When the band of the Si-O stretch of OH bonded to Si (mixed with the bend of OH bonded to Si; motion of the slab's own bonds; 5 modes per cell) at the reacting site before the step O-H* + Hf(MeCp)2Me(OMe) → O-Hf(MeCp)2(OMe)* + CH4 on α-cristobalite SiO2(101) with 4.9 single silanols per nm² (1.6 nm² cell) is calculated with r2SCAN+rVV10 (remark: not checked against measurements), the infrared intensity per cell for polarization perpendicular to the surface is 370 km/mol. We ran rev-vdW-DF2 on the band of the rock of CH3 bonded to Si (mixed with the antisymmetric Si-C stretch of CH3 bonded to Si; the 2nd highest in wavenumber of 3 such; 2 modes per cell) at the reacting site after the step Si-H* + SiMe3Cl → Si-SiMe3* + HCl on H/Si(100)-(2×1) at 1 ML coverage (one H on each dimerized Si) (1.2 nm² surface cell) (remark: not checked against measurements; the product may have lower forms) and found that its infrared intensity per cell for polarization perpendicular to the surface is 0.3 km/mol. When the band of the rock of CH3 bonded to Si (the highest in wavenumber of 3 such; 2 modes per cell) at the reacting site before the step O-H* + O-SiMe2(NMe2)* → (O)2SiMe2* + HNMe2 (earlier: SiMe2(NMe2)2 binds at O-H and loses NMe2 as HNMe2) on amorphous InGaZnO$_4$ surface with 6.9 OH groups per nm² (1.2 nm² surface cell) is calculated with rev-vdW-DF2 (remark: not checked against measurements; one small patch, and a learned potential made the glass), the infrared intensity per cell for polarization perpendicular to the surface is 0.4 km/mol. When the band of the C-C stretch of CH3 bonded to C (2 modes per cell) at the reacting site after the step ZnEt2 → ZnEt* + Et* on Ru(0001), with a quarter layer of O in hcp hollows (2×2) (1.0 nm² cell) is calculated with rev-vdW-DF2 (remark: not checked against measurements; the product may have lower forms), the infrared intensity per cell for polarization perpendicular to the surface is 0.9 km/mol. When the band of the Hf-O stretch of OH bonded to Hf and Mo (mixed with the skeletal bend at Mo bonded to Cl and four O; Hf-O stretch of O bonded to Hf and Mo; one mode per cell) at the reacting site after the step O-H* + MoO2Cl2 → O-MoO2Cl* + HCl on amorphous HfO$_2$ surface with 6.7 OH groups per nm² (1.2 nm² surface cell) is calculated with rev-vdW-DF2 (remark: not checked against measurements; one small patch, and a learned potential made the glass; the product may have lower forms; less sure, as it couples to atoms that were held), the infrared intensity per cell for polarization perpendicular to the surface is 2.1 km/mol. When the band of the antisymmetric Si-O stretch of O bonded to C and Si (mixed with the skeletal bend at Si bonded to C, N and two O; one mode per cell) at the reacting site after the step N-H* + Si(nPr)(OMe)3 → N-Si(nPr)(OMe)2* + MeOH on NH$_2$/NH-terminated β-Si$_3$N$_4$(0001) (6.0 NH$_2$ nm⁻², 6.0 NH nm⁻²) (1.5 nm² surface cell) is calculated with PBEsol (remark: not checked against measurements; the product may have lower forms), the infrared intensity per cell for polarization perpendicular to the surface is 7.9 km/mol.